Computed values

HfTi2Nb2 in No. 11 by DFT (r2SCAN) => density of states at the Fermi energy including spin-orbit interaction 0.93 per eV per atom, E_coh (SOC) 5.53 eV atom⁻¹
Mg2IrSi in No. 194 by DFT (r2SCAN) => density of states at the Fermi energy including spin-orbit interaction 0.19 per eV per atom, E_coh (SOC) 4.25 eV atom⁻¹
SrY3Ir in P21/m by DFT (r2SCAN) => density of states at the Fermi energy including spin-orbit interaction 0.87 per eV per atom
Mg2MnPt9 in No. 123 by DFT (r2SCAN) => density of states at the Fermi energy including spin-orbit interaction 0.79 per eV per atom, E_coh (SOC) 4.98 eV atom⁻¹